Task: estimate the HSE06 hybrid DFT result for C on the Si site adjacent to Si-site vanadium in 4H-silicon carbide (4H polytype, charge -1, spin 1, on the quasi-cubic site of Si and the quasi-cubic site of Si, about C1 symmetry, nucleus: C with 4 C at 1.61 to 1.68 Å, part of the defect, 3.06 Å from the atom with the most spin).
Answer: isotropic ¹³C hyperfine coupling a 14.2 MHz, axial ¹³C hyperfine coupling b (A∥ = a + 2b) 1.08 MHz, net spin on the atom (in its Voronoi cell) 0.015 electrons, net s spin on the atom (in its PAW sphere) 0.004 electrons and net p spin on the atom (in its PAW sphere) 0.009 electrons